Calculated properties

crystal  symmetry  method  result
ordered TaSb1.5As0.5  P1, #1  SOGGA  electronic DOS in a window of about ±0.4 eV centered on the Fermi energy 0.197 states/eV per atom
ScAgAl  Amm2, #38  HISS  electronic DOS in a window of about ±0.4 eV centered on the Fermi energy 0.468 states/eV per atom
ordered Zr0.5Ti0.5AuAl  C2/m, #12  r2SCAN  electronic DOS in a window of about ±0.4 eV centered on the Fermi energy 0.737 states/eV per atom; highest Γ-point phonon frequency of the simulation cell 343.0 cm^-1
LaCuAuGe2  F222, #22  HSEsol  electronic DOS in a window of about ±0.4 eV centered on the Fermi energy 0.209 states/eV per atom
Zr2O  P-3m1, #164  AM05  electronic DOS in a window of about ±0.4 eV centered on the Fermi energy 0.400 states/eV per atom
SrCa3Ag6In2  R3m  N12  electronic DOS in a window of about ±0.4 eV centered on the Fermi energy 0.506 states/eV per atom
MoPtO4  I41md  TASK  electronic DOS in a window of about ±0.4 eV centered on the Fermi energy 0.529 states/eV per atom
PtNiCu2  Pmm2, #25  AM05  electronic DOS in a window of about ±0.4 eV centered on the Fermi energy 1.137 states/eV per atom; spin polarisation of the electronic states near the Fermi level -16.18 %; maximum local spin moment 0.242 μ_B